With LAK on r2SCAN geometries, we obtain for an In atom (bonded to 5 O at 2.06 to 2.24 Å) in amorphous In-Ga mixed oxide with a molar In-to-Ga ratio of 1:2 (melt-quench model no. 2, without defects) (remark: such values missed their lab check, which had only other elements; a learned potential made the glass) a ¹¹⁵In quadrupolar coupling constant C_Q of 114 MHz. Calculations on a C atom (bonded to 4 Si at 1.83 to 2.10 Å; 1.3 Å from the defect's centre; 0.7 Å into the 4H-SiC from the interface) at an O vacancy (charge 0; 0.6 Å into the amorphous SiO2 from the interface) in a stack of SiO2 on 4H-SiC(11-20) with HSE06 (remark: one small model of the interface) yield an IAO partial charge on C in the ground state of -1.06 e.